Simulation summary

At the DFT (r2SCAN) level, the SmGaN(001) surface (P4/nmm) shows a γ_surf of 0.93 J m-2.

According to DFT (r2SCAN), the SrLaAlGeO6(02-21) surface (R3) has a γ_surf of 1.31 J m-2.

At the DFT (r2SCAN) level, the KMoO3(010) surface (Cmcm) shows a γ_surf of 0.20 J m-2.

According to DFT (r2SCAN), the Hf2ReIr(111) surface (P4/mmm) has a γ_surf of 2.60 J m-2.

According to DFT (r2SCAN), the PrWN3(121) surface (Pnma) has a γ_surf of 1.22 J m-2.

According to r²SCAN+rVV10, the CsSn2Br5(102) surface (I4/mcm) has a γ_surf of 0.19 J m-2.

According to DFT (r2SCAN), the Ca23HgSb8(BO3)8(101) surface (P1) has a γ_surf of 0.87 J m-2.

According to r²SCAN+rVV10, the Zn23SnTe24(001) surface (P-4m2) has a γ_surf of 0.57 J m-2.

According to DFT (r2SCAN), the CaTa2O6(100) surface (Pmc21) has a γ_surf of 1.29 J m-2.

According to DFT (r2SCAN), the V2B5(001) surface (C2/m) has a γ_surf of 1.63 J m-2.

According to DFT (r2SCAN), a (010) slab of BiAl(AsO3)(BO3) (P1) (remark: may be polar) has a γ_surf of 0.63 J m-2.

According to DFT (r2SCAN), the SrBeF4(021) surface (P21/c) has a γ_surf of 0.51 J m-2.

According to DFT (r2SCAN), the MnFe2Ni(100) surface (P4/mmm) has a γ_surf of 2.21 J m-2.

At the DFT (r2SCAN) level, the Ru14B9(10-11) surface (P-6) shows a γ_surf of 3.14 J m-2.

According to DFT (r2SCAN), the Fe12CN2(2-1-12) surface (P312) has a γ_surf of 1.85 J m-2.

According to DFT (r2SCAN), the Hf3Ti3C2N3(10-1) surface (Cm) has a γ_surf of 1.83 J m-2.